DFT results

When rhombohedral Mg2GaAl3O8 (space group R-3m, rhombohedral) is calculated with DFT (PBE), the average electron effective mass is 0.35 m_e.

We ran DFT (PBEsol) on InGaAlN3 (space group Cm) and found that its average electron effective mass is 0.16 m_e.

We ran PBE+D3(BJ) on monoclinic Ba2LaSbO6 (space group C2/m, monoclinic) and found that its average electron effective mass is 0.52 m_e.

We ran DFT-LDA on ScIn2Ga3Al6P12 (space group P1) and found that its average electron effective mass is 0.29 m_e.

When orthorhombic NaLiAl2O4 (space group C222_1, orthorhombic) is calculated with DFT (PBE), the average electron effective mass is 0.45 m_e.

When triclinic Sn3SiSSe7 (space group P1, triclinic) is calculated with DFT (PBEsol), the average electron effective mass is 0.31 m_e.

We ran DFT (PBEsol) on monoclinic TaAsO5 (space group C2/c, monoclinic) and found that its average electron effective mass is 0.80 m_e.

We ran PBE+D3(BJ) on tetragonal SrCa2F6 (space group I4/mmm, tetragonal) and found that its average electron effective mass is 0.58 m_e.

We ran DFT (r2SCAN) on a 2D sheet of rhombohedral NiO8ICl (space group R3, rhombohedral) (1L) and found that its average electron effective mass is 0.67 m_e.

When In4GaP5 (space group R3m) is calculated with DFT (r2SCAN), the average electron effective mass is 0.10 m_e.

When alpha-caesium lead iodide is calculated with rSCAN, the average electron effective mass is 0.18 m_e.

We ran GLLB-SC on monoclinic Be2Zn3Se2Te3 (space group Cm, monoclinic) and found that its average electron effective mass is 0.16 m_e.